Computed values

With LDA, we obtain for Rh(001) surface (17.2-Å-thick slab) (remark: doubtful: it includes the strain energy of another functional's geometry) a surface energy of 3.01 J/m^2.
With PBEsol+U, we obtain for TiSiO₄(010) surface (space group #65) (12.7-Å-thick slab) (remark: doubtful: it includes the strain energy of another functional's geometry) a surface energy of 1.25 J/m^2.
Calculations on the (100) surface of R-Nb2O5 (space group C2/m) (19.4 Å film) with revPBE yield a surface energy of 0.56 J/m^2.
Calculations on the (001) surface of θ-Al2O3 (space group C2/m) (5.5 Å film) with PBEsol yield a surface energy of 1.14 J/m^2. In the lab, Al2O3 (phase not stated) shows a mean surface energy of 0.905 J/m² (face).
Calculations on the (11-20) surface of MgZrSb₂ (magnesium zirconium antimonide) (space group #166) (6.0-Å-thick slab) with PET-MAD-S 1.6 (machine-learned potential) yield a surface energy of 0.96 J/m^2.
Calculations on the (001) surface of MoCo2B4 (space group Immm) (18.6 Å film) with PBEsol (remark: doubtful: it includes the strain energy of another functional's geometry) yield a surface energy of 2.65 J/m^2.
With PBE, we obtain for the (11-20) surface of alpha-LiAlO2 (space group R-3m) (8.5 Å film) a surface energy of 1.94 J/m^2.
With PBE, we obtain for intermetallic InAl₅(010) surface (space group #12) (9.1-Å-thick slab) a surface energy of 0.91 J/m^2.